{"compound": "gallium dangling bond back-bonded to three N atoms with an O atom added, near the interface of SiO₂ on the polar faces of Al₀.₂₅Ga₀.₇₅N", "system": "within Al₀.₂₅Ga₀.₇₅N at 0.6 Å from interface 1, formed by SiO₂ and the metal-polar (0001) surface of Al₀.₂₅Ga₀.₇₅N", "method": "HISS", "remark": "one site in one model; shallow levels aren't counted; a lower structure may be missing; the passivant also bonds to other atoms; the passivant doesn't stay bonded at the defect; the defect moves or rebonds away from this site", "stable charge with the Fermi level at the VBM of Al0.25Ga0.75N [e]": 1, "stable charge with the Fermi level at the CBM of Al0.25Ga0.75N [e]": -1}